PBEsol ΔSCF on r²SCAN+rVV10 geometries run on bare monoclinic HfO2(-111), F atom (in F5W; bonded to W, and to Hf of the surface; F-W 2.13 Å, F-surface Hf 2.17 Å) of the adsorbed product of the step WF6 → WF5* + F*, coverage 0.76 per nm² (remark: not checked against measurements; the product may have lower forms) finished: F 1s core-level shift (CLS) from the line of F bound to W in gas-phase WF6 = -2.99 eV
PBEsol ΔSCF on r²SCAN+rVV10 geometries run on pristine tungsten (110) substrate, F atom (in C4F3; bonded to C; one of 3 alike) of reacted hexafluorobutadiene (split into 3 × F (on W) and C4F3 (on W)), coverage 0.88 per nm² (remark: not checked against measurements; other products may be lower) finished: ΔE_B(F 1s) + Φ(adsorbate-free surface), relative to the average over 6 F bonded to C in gaseous C4F6 = -3.85 eV
PBEsol ΔSCF on r²SCAN+rVV10 geometries run on bare hexagonal La2O3(0001), F atom (bonded to C, and to La of the surface) of intact adsorbed hexafluoroacetylacetone (enol), coverage 0.83 per nm² (remark: not checked against measurements; a little less sure, as it converged slowly) finished: ΔE_B(F 1s) vs. F bonded to C in gas-phase Hhfac, mean of 3 alike atoms = -1.80 eV
r²SCAN ΔSCF on r²SCAN+rVV10 geometries run on OH/H-terminated Si(100)-(2×1) (one of each per dimer, all OH on the same side of the dimer row), F atom (bonded to Si; one of 2 alike) of intact adsorbed SiF2, coverage 0.85 per nm² (remark: not checked against measurements; the surface is metastable, as it has a lower form; at best metastable, as a reacted form is lower) finished: F 1s core-level shift (CLS) from the line of F bound to Si in gas-phase SiF2 = -3.37 eV, initial-state component of the F 1s binding energy shift with respect to F bound to Si in gaseous SiF2 = -1.26 eV, screening contribution to the F 1s binding energy shift with respect to F bound to Si in gaseous SiF2 = -2.11 eV
r²SCAN ΔSCF on r²SCAN+rVV10 geometries run on bare (10-10) facet of hexagonal wurtzite ZnO, F atom (in F4W; bonded to W; one of 3 alike) of the adsorbed product of the step WF5* → WF4* + F* (earlier: WF6 dissociates at its bond to F), coverage 0.75 per nm² (remark: not checked against measurements; the product may have lower forms; less sure, as electrons probably drifted into a level that the hole pulls down) finished: F 1s core-level shift (CLS) from the line of F bound to W in gas-phase WF6 = -2.87 eV, screening contribution to the F 1s binding energy shift with respect to F bound to W in gaseous WF6 = -1.46 eV
r²SCAN ΔSCF run on rutile TiO2 (P42/mnm), Al on Ti's site next to F on O's site, charge 0, atom: F with 1 Al at 1.91 Å, 2 Ti at 2.16 to 2.18 Å and 1 O at 2.47 Å, part of the defect (remark: such values missed their lab check, which had only other elements) finished: F 1s core-level binding energy shift relative to substitutional F on the O site in charge state +1 = 0.25 eV, F 1s BE shift due to initial-state effects, relative to the F-on-O defect at q = +1 = 0.01 eV, core-hole screening contribution to the F 1s binding-energy shift with respect to substitutional F_O with charge +1 = 0.24 eV
r²SCAN ΔSCF on r²SCAN+rVV10 geometries run on clean (10-10)-oriented AlN surface, F atom (bonded to C; F-C 1.36 Å; one of 3 alike) of intact adsorbed hexafluorobutadiene, coverage 1.08 per nm² (remark: not checked against measurements; at best metastable, as a reacted form is lower) finished: F 1s core-level shift vs. the mean of the 3 F atoms bonded to C in gas-phase C4F6 = -2.85 eV, ΔE_IS(F 1s) relative to F bonded to C in gaseous C4F6, averaged over 3 such F atoms = -1.37 eV, ΔE_FS(F 1s) relative to the mean over 3 F atoms bonded to C in gaseous C4F6 = -1.48 eV